## rocksalt indium monoarsenide
r2SCAN meta-GGA results
D_calc: 6.86 g cm⁻³
energy above the lowest-energy combination of other phases: 241 meV/atom
energy of cohesion: 2.78 eV atom⁻¹
density of states at the Fermi energy: 0.58 per eV per atom
lab value: InAs (F-43m): cohesive energy = 145 kcal/mol; InAs (phase not stated): density = 5.67 g/cm³ (single crystal, 4 K)

## ZrScGe2 (I41md, tetragonal)
r²SCAN+rVV10 results
D_calc: 6.23 g cm⁻³
energy above the lowest-energy combination of other phases: 11 meV/atom
energy of cohesion: 5.48 eV atom⁻¹
density of states at the Fermi energy: 0.36 per eV per atom

## Mg2SnGeN4 (Pmn21)
r²SCAN+rVV10 results
D_calc: 4.85 g cm⁻³
energy above the lowest-energy combination of other phases: 18 meV/atom
energy of cohesion: 4.44 eV atom⁻¹

## NaGdHg30Se8S24 (Cm)
r²SCAN+rVV10 results
D_calc: 7.47 g cm⁻³
energy above the lowest-energy combination of other phases: 67 meV/atom
energy of cohesion: 2.22 eV atom⁻¹

## In4Ni6Rb (P-3m1, trigonal)
r²SCAN+rVV10 results
D_calc: 7.47 g cm⁻³
energy above the lowest-energy combination of other phases: 43 meV/atom
energy of cohesion: 3.83 eV atom⁻¹
density of states at the Fermi energy: 0.46 per eV per atom

## BiGeBO5 (P31, trigonal)
r2SCAN meta-GGA results
D_calc: 6.58 g cm⁻³
energy of cohesion: 5.21 eV atom⁻¹

## CuCaNaSi (Pmmn, orthorhombic)
r2SCAN meta-GGA results
D_calc: 3.12 g cm⁻³
energy of cohesion: 3.07 eV atom⁻¹
density of states at the Fermi energy: 0.186 per eV per atom

## Hf5BN4 (I4/m, tetragonal)
r2SCAN meta-GGA results
D_calc: 13.23 g cm⁻³
energy above the lowest-energy combination of other phases: -1 meV/atom
energy of cohesion: 7.43 eV atom⁻¹
density of states at the Fermi energy: 0.23 per eV per atom

## NiCo3Si4 (Pm, monoclinic)
r2SCAN meta-GGA results
D_calc: 6.26 g cm⁻³
energy above the lowest-energy combination of other phases: 42 meV/atom
energy of cohesion: 5.12 eV atom⁻¹
density of states at the Fermi energy: 0.22 per eV per atom

## SnIn2Ni3 (P6/mmm, hexagonal)
r2SCAN meta-GGA results
D_calc: 8.55 g cm⁻³
energy above the lowest-energy combination of other phases: 21 meV/atom
energy of cohesion: 3.89 eV atom⁻¹
density of states at the Fermi energy: 0.59 per eV per atom

## NaY5W12O32 (Pm)
r2SCAN meta-GGA results
D_calc: 8.46 g cm⁻³
energy of cohesion: 6.72 eV atom⁻¹

## Bi4CuNiMg2Sm2 (P3m1, trigonal)
HSE06+D3 results
D_calc: 8.02 g cm⁻³
energy above the lowest-energy combination of other phases: 133 meV/atom

## HfTh6CeO16 (Cm, monoclinic), spin-unpolarized
r2SCAN meta-GGA results
D_calc: 9.70 g cm⁻³
energy of cohesion: 7.85 eV atom⁻¹

## Ta6Sr5O20 (Cm, monoclinic)
r²SCAN+rVV10 results
D_calc: 7.15 g cm⁻³
energy above the lowest-energy combination of other phases: 22 meV/atom
energy of cohesion: 7.11 eV atom⁻¹

## LaZnSbO (P4/nmm)
r²SCAN+rVV10 results
D_calc: 6.73 g cm⁻³
energy above the lowest-energy combination of other phases: -76 meV/atom
energy of cohesion: 4.85 eV atom⁻¹

## CsTa14Nb4W16S4 (P4/mmm)
r2SCAN meta-GGA results
D_calc: 14.39 g cm⁻³
energy above the lowest-energy combination of other phases: 30 meV/atom
energy of cohesion: 7.43 eV atom⁻¹
density of states at the Fermi energy: 0.65 per eV per atom

## Mg2NaKH6 (R32, rhombohedral)
r2SCAN meta-GGA results
D_calc: 1.62 g cm⁻³
energy above the lowest-energy combination of other phases: 12 meV/atom
energy of cohesion: 2.25 eV atom⁻¹

## BiMnO5 (C2/c)
r²SCAN+rVV10 results
D_calc: 5.73 g cm⁻³
energy above the lowest-energy combination of other phases: 178 meV/atom
energy of cohesion: 4.16 eV atom⁻¹

## Ta4Hf8Sc4C15 (P2/m, monoclinic)
r2SCAN meta-GGA results
D_calc: 10.75 g cm⁻³
energy above the lowest-energy combination of other phases: 13 meV/atom
energy of cohesion: 7.81 eV atom⁻¹
density of states at the Fermi energy: 0.19 per eV per atom

## VRb2CsSe3S (Pnma, orthorhombic)
r²SCAN+rVV10 results
D_calc: 3.90 g cm⁻³
energy above the lowest-energy combination of other phases: -9 meV/atom
energy of cohesion: 3.66 eV atom⁻¹

## ScCu32Sr15O31N (Pmm2, orthorhombic)
B3LYP results
D_calc: 5.28 g cm⁻³
energy above the lowest-energy combination of other phases: 46 meV/atom

## TaMnGa6 (P4/mmm)
r2SCAN meta-GGA results
D_calc: 8.85 g cm⁻³
energy above the lowest-energy combination of other phases: 74 meV/atom
energy of cohesion: 3.64 eV atom⁻¹
density of states at the Fermi energy: 0.20 per eV per atom

## W3TiNaSi8N16 (P-6m2, hexagonal)
r²SCAN+rVV10 results
D_calc: 5.51 g cm⁻³
energy above the lowest-energy combination of other phases: 55 meV/atom
energy of cohesion: 6.25 eV atom⁻¹
density of states at the Fermi energy: 0.14 per eV per atom

## PdNiSi2 (P21/m, monoclinic)
r2SCAN meta-GGA results
D_calc: 6.84 g cm⁻³
energy above the lowest-energy combination of other phases: 40 meV/atom
density of states at the Fermi energy: 0.32 per eV per atom